Simulation summary

clean MgO(100) slab, surface Mg atom (bonded to 5 O; 2.2 Å below the adsorbate-free surface's top heavy atom) beside reacted NF3 (split into FN (on Mg and O) and 2 × F (on Mg)), adsorbate coverage of 0.71 per nm²
functional: r²SCAN ΔSCF on r²SCAN+rVV10 geometries
remark: its lab check passed, but had no case like this; other products may be lower
core-level Mg 2p3/2 binding-energy shift (relative to the substrate's own line): 0.50 eV
initial-state part of the Mg 2p3/2 shift (relative to the substrate's own line): 0.50 eV
final-state (screening) part of the Mg 2p3/2 shift (relative to the substrate's own line): 0.00 eV

bare Cu(100), Mg atom (in C5H5Mg; bonded to 5 C, and to 4 Cu of the surface) of reacted MgCp2 (split into C5H5Mg (on Cu) and C5H5 (on Cu)), coverage 0.99 per nm²
functional: RPBE ΔSCF on r²SCAN+rVV10 geometries
remark: not checked against measurements; other products may be lower
core-level Mg 2p3/2 binding-energy shift (relative to Mg bonded to 10 C in gaseous MgCp2, after adding the adsorbate-free surface's work function): -2.29 eV